r2SCAN+rVV10 run on atomic S adsorbed on H-covered Ru(0001) (1 ML H in fcc sites), areal density of adsorbates: 0.99 nm⁻² finished: total Bader charge summed over the adsorbate atoms, net of nuclear charge = -0.37 e, adsorption-induced work function change = -0.03 eV, adsorbate magnetic moment, Hirshfeld spin analysis, magnitude = 0.00 μB
rev-vdW-DF2 run on Ti(CH3CH(CH2)O)(CH3CH(CH3)O) adsorbed on Si/Ti-terminated C54-TiSi2(131) (axes a < b < c) finished: q_Bader(ads) = -0.53 e, adsorption-induced work function change at a coverage of one adsorbate per 1.11 nm² = -1.09 eV, highest-frequency harmonic mode of the adsorbate = 3020 1/cm
r2SCAN+rVV10 run on HCOOH adsorbate on the (101) surface of α-cristobalite SiO₂ with a single silanol coverage of 4.9 per nm², undissociated, 0.61 molecules/nm² finished: total Bader charge summed over the adsorbate atoms, net of nuclear charge = 0.00 e, adsorption-induced vacuum level shift = -0.17 eV
rev-vdW-DF2 run on AlH₃I adsorbed on the Mo (110) facet (remark: some starts fell apart, so it may be short-lived) finished: q_Bader(ads) = -0.52 e, adsorption-induced work function change at a coverage of one adsorbate per 1.12 nm² = -0.25 eV, highest-frequency harmonic mode of the adsorbate = 1384 1/cm
rev-vdW-DF2 run on CCHCHCHCCHC adsorbed on the Ir (111) facet finished: q_Bader(ads) = -0.85 e, adsorption-induced work function change at a coverage of one adsorbate per 1.03 nm² = -1.14 eV, highest-frequency harmonic mode of the adsorbate = 3078 1/cm
r2SCAN+rVV10 run on SO2 adsorbed on Si(100)-(2×1), with one OH and one H on each dimer, and every OH on the same side of the row, coverage 0.85 per nm², intact (remark: at best metastable, as a reacted form is lower in r2SCAN+rVV10) finished: total Bader charge summed over the adsorbate atoms, net of nuclear charge = -0.11 e, adsorption-induced vacuum level shift = 0.06 eV
rev-vdW-DF2 run on Mo(CH3C(CH2)(CH3)N)((CH3)3CN) adsorbed on Mo/N-terminated β-Mo2N(001) (remark: the program warned about an electronic state) finished: q_Bader(ads) = -1.19 e, adsorption-induced work function change at a coverage of one adsorbate per 1.62 nm² = -0.44 eV, highest-frequency harmonic mode of the adsorbate = 3019 1/cm
r2SCAN+rVV10 run on GaI3 adsorbed on hydroxylated α-Al2O3(0001), with 15.3 bridging OH per nm², coverage 0.73 per nm², intact finished: total Bader charge summed over the adsorbate atoms, net of nuclear charge = -0.03 e, adsorption-induced vacuum level shift = 1.12 eV
r2SCAN+rVV10 run on H₂O adsorbed on aminated monoclinic HfO₂(001), with 3.8 bridging NH₂ and 3.8 bridging OH per nm², undissociated, 0.95 molecules/nm² (remark: the surface is metastable, as it has a lower form; at best metastable, as a reacted form is lower in r2SCAN+rVV10) finished: total Bader charge summed over the adsorbate atoms, net of nuclear charge = 0.01 e, adsorption-induced vacuum level shift = -0.41 eV
rev-vdW-DF2 run on CCCCC adsorbed on the Rh (111) facet finished: q_Bader(ads) = -0.93 e, adsorption-induced work function change at a coverage of one adsorbate per 1.01 nm² = -0.15 eV, highest-frequency harmonic mode of the adsorbate = 1646 1/cm
r2SCAN+rVV10 run on NF₃ adsorbate on a clean RuAl(110) substrate, undissociated, 1.00 molecules/nm² (remark: at best metastable, as a reacted form is lower in r2SCAN+rVV10) finished: total Bader charge summed over the adsorbate atoms, net of nuclear charge = -0.30 e, adsorption-induced work function change = 0.16 eV
rev-vdW-DF2 run on Ti(CH3CH(CH3)O) adsorbed on Al-terminated γ-TiAl(110) finished: q_Bader(ads) = -0.05 e, adsorption-induced work function change at a coverage of one adsorbate per 1.37 nm² = -0.62 eV, highest-frequency harmonic mode of the adsorbate = 3016 1/cm